Simulation summary

Within MACE-MPA-0 (machine-learned potential), the (0001) surface plane of BaPb₃ (space group R3̄m, No. 166) (22.9 Å slab) is found to have a surface energy of 0.30 J/m².

The (001) surface plane of VW₂ (space group I4/mmm, No. 139) (4.6 Å slab) was studied in PBEsol, where its surface energy equals 4.37 J/m².